Simulation summary

ordered Mg0.5Zn0.5Se (No. 115), boron on the zinc site, ordered alloy, chemical potentials referenced to the elemental phases
functional: rev-vdW-DF2 with HSE06 band edges
remark: not checked against measurements
defect formation energy at mid-gap: 2.17 eV
defect charge state q (E_F at midgap): 1 e

baddeleyite-type hafnium oxide, F-Zr pair (F_O–Zr_Hf), charge 0, spin 1/2, on the O site with 3 Hf at a mean 2.08 Å, about C1 symmetry, nucleus: F with 2 Hf at 2.10 to 2.25 Å and 1 Zr at 2.22 Å, part of the defect, 2.22 Å from the atom with the most spin
functional: PBEsol on HSE06 geometries
spin density integrated over the atom's Voronoi cell: 0.045 electrons

In-Ga-O in the amorphous phase (In:Ga at. ratio 1:1), Ga atom (bonded to 4 O; 3.85 Å from the defect) at an O vacancy holding one H (charge +1; as H on metal; the missing O was bonded to 3 In and 1 Ga; nearest metals Ga at 1.9 Å, In at 2.3 Å, In at 2.6 Å, In at 2.7 Å and Ga at 3.6 Å)
functional: LAK on r2SCAN geometries
remark: such values missed their lab check; a learned potential made the glass
gallium-71 quadrupolar coupling C_Q: 11.5 MHz

intermediate species in the vapor-phase ligand exchange of Hf(CH₃)Cl₃ with Al(CH₃)₃ producing Hf(CH₃)₂Cl₂ and Al(CH₃)₂Cl, spin singlet, original and newly formed bonds coexisting
functional: PW6B95-D3(BJ)//ωB97X-D3(BJ)
remark: not checked against measurements
enthalpy relative to the separated reactants at 298 K: -67.6 kJ mol⁻¹

lanthanum oxide (No. 164), A-type phase, stretched along [21̄1̄0] under uniaxial stress
functional: DFT-r2SCAN
remark: past the first instability in r2SCAN
lateral strain normal to both the tensile axis and [011̄0] at 7.5% elongation: -1.3 %
lateral strain normal to both the tensile axis and [011̄0] at 10% elongation: -1.7 %
lateral strain normal to both the tensile axis and [011̄0] at 12.5% elongation: -2.0 %
lateral strain normal to both the tensile axis and [011̄0] at 15% elongation: -2.4 %
lateral strain normal to both the tensile axis and [011̄0] at 17.5% elongation: -2.8 %
lateral strain normal to both the tensile axis and [011̄0] at 20% elongation: -3.3 %

F_O in amorphous Ga-Zn oxide (Ga:Zn = 2:1), averaged over sites
functional: HISS
remark: a learned potential made the glass; not checked against measurements
Fermi level, counted upwards from the conduction band minimum, at which the ion takes two electrons and parts into a neutral O vacancy and a distant ion (charge +1): -0.17 eV

decomposition of adsorbed Ru(acac)3 to adsorbed Ru(acac)2 and adsorbed acetylacetonate on the ruthenium (0001) surface precovered with 15.7 zinc atoms per square nanometer, 1.59 nm² cell, acac: acetylacetonate
functional: r2SCAN+rVV10//rev-vdW-DF2
remark: the same calculation in rev-vdW-DF2 missed its lab check on clean surfaces' barriers; DFT didn't follow the whole path
activation barrier relative to the adsorbed reactant: 0.46 eV
E_a,app (from the gas-phase reactant): -0.28 eV

c-BN:Si (F-43m) with Si_N on 1.56% of N sites, 1.3×10²¹ cm⁻³, periodically repeated neutral impurity with 3m point symmetry, at the pure host's r2SCAN lattice constants, SOC not included
functional: TASK on r2SCAN geometries
remark: not checked against measurements; another form is close in energy, and other methods may prefer it
calculated mean energy of the lowest minority-spin Si p level in the gap (above the valence band edge): 1.80 eV
calculated bottom of the lowest minority-spin Si p level in the gap (above the valence band edge): 1.61 eV
calculated top of the lowest minority-spin Si p level in the gap (above the valence band edge): 2.04 eV
filling of the lowest minority-spin Si p level in the gap: 100 %
share on Si of the lowest minority-spin Si p level in the gap: 27 %

magnesium oxide, Li-vacancy pair (Li_Mg–V_O), charge state -1
functional: DFT-r2SCAN
remark: leaves out electrons in basins with no nucleus
mean QTAIM charge q(Mg) of 4 atoms 2.3 Å from the centre of the defect: 1.62 e
mean QTAIM charge q(O) of 4 atoms 2.4 Å from the centre of the defect: -1.67 e
QTAIM charge of a single Mg atom 3.1 Å away from the defect centre: 1.67 e
QTAIM charge of a single O atom 3.2 Å away from the defect centre: -1.66 e
QTAIM charge of a single Mg atom 3.2 Å away from the defect centre: 1.62 e
mean QTAIM charge q(Mg) of 4 atoms 3.7 Å from the centre of the defect: 1.67 e

InGaZnO₄ (amorphous, low density, 5.53 g/cm³), O atom (neighbours Ga at 1.90 Å (which has 4 O), Zn at 1.96 Å (5 O), In at 2.07 Å (4 O); 2.66 Å from the defect) at an O vacancy (charge 0; the missing O was bonded to 4 In; nearest metals In at 2.0 Å, In at 2.1 Å, In at 2.5 Å, In at 2.5 Å and Ga at 3.5 Å), 1 eV line broadening, absolute energy scale set by the measured peak of ZnO
functional: LAK with a full core hole on r2SCAN geometries
remark: such values missed their lab check; a learned potential made the glass
O K-edge absorption threshold (taken at a cross-section of 0.25 Mb): 531.38 eV
O K-edge XAS centroid (528–548 eV): 538.30 eV
energy position of peak 1 of 3 in the O K-edge X-ray absorption near-edge structure: 534.6 eV
energy position of oxygen K-edge XANES peak 2 of 3: 537.2 eV
E_peak (O K-edge absorption, peak 3 of 3): 546.1 eV

Pca2₁ ZrO₂ with Mg on 6.25% and Nb on 12.5% of the cation sites, stress-free, one Zr₂₆Nb₄Mg₂O₆₄ SQS, homogeneous ferroelectric reversal, oxygen shifting across the cation planes via the Pbcm phase
functional: DFT (LDA)
remark: the same calculation in r2SCAN+rVV10 missed its lab check; real films switch at far lower fields
intrinsic coercive field from the maximum slope of the switching path, forward: 14.1 MV/cm
homogeneous-switching coercive field from the path's steepest slope, backward: 15.2 MV/cm

wurtzite AlN(0001) sandwiched between short-circuited Ru(0001) electrodes, 16 cation planes thick, hcp Ru strained to fit the film, abrupt single-domain model, at the interface that the polarization points away from
functional: r2SCAN+rVV10
remark: not checked against measurements
areal density of contacts between nitrogen in the film and ruthenium in the electrode: 12.0 per nm²
minimum distance between N in the film and Ru in the electrode: 2.17 Å
average N(film)–Ru(electrode) bond length: 2.21 Å
areal density of contacts between aluminum in the film and ruthenium in the electrode: 16.0 per nm²
minimum distance between Al in the film and Ru in the electrode: 2.81 Å
average Al(film)–Ru(electrode) bond length: 2.90 Å

4H-silicon carbide (No. 186), P-O pair (P_C–Oᵢ), 4H polytype, charge 0, spin 1/2, on the quasi-cubic site of C, about C1 symmetry, nucleus: Si with 4 C at 1.88 to 1.90 Å, 2.69 Å from the atom with the most spin
functional: PBEsol on HSE06 geometries
remark: this charge is never the stable one; probably depends on the cell's size; sensitive to the k-mesh; rough, as it's sensitive to the k-mesh; the isotropic part lacks core polarization
²⁹Si a_iso: -31.3 MHz
axial spin-dipolar term b of the ²⁹Si A-tensor (A∥ = a_iso + 2b): -1.22 MHz

monoclinic HfO2(001) on amorphous SiO2, added Al atom (bonded to 3 O at 1.90 to 2.03 Å and 1 Al at 2.69 Å; 1.3 Å into the monoclinic HfO2 from the interface) at an O vacancy with 2 Al in place of 2 Hf beside it (charge -2; 1.3 Å into the monoclinic HfO2 from the interface) in a stack
functional: DFT-HSE06
remark: one small model of the interface; includes a wider rearrangement of the stack
IAO-derived net atomic charge q(Al) in the ground state: 0.74 e

amorphous oxide with a metal composition of In:Ga:Zn = 2:3:1, O atom (bonded to 2 In and 2 Ga; 2.45 Å from the defect) at an O vacancy holding two H (charge +2; as one H on metal and a hydroxyl; the missing O was bonded to 2 In and 2 Ga; nearest metals Ga at 1.9 Å, Ga at 2.4 Å, In at 2.5 Å, In at 3.0 Å and In at 3.4 Å)
functional: HSE06 on r2SCAN geometries
remark: such values missed their lab check; a learned potential made the glass
oxygen-17 quadrupolar coupling C_Q: 3.69 MHz

pristine rutile GeO₂(110) after adsorption of 0.9 HCl/nm², 1.07 nm² surface cell
functional: r2SCAN+rVV10
remark: sensitive to the slab's thickness
average Bader charge, before surface modification, on surface Ge atoms that receive 1 added Cl: 2.52 e
post-modification mean Bader charge of surface Ge bound to 1 added Cl: 2.47 e
average backbond length to O before the modification for surface Ge bound to 1 of the added Cl (intact backbonds only): 1.852 Å
post-modification average Ge–O back-bond distance (unbroken bonds) at surface Ge sites with 1 added Cl: 1.919 Å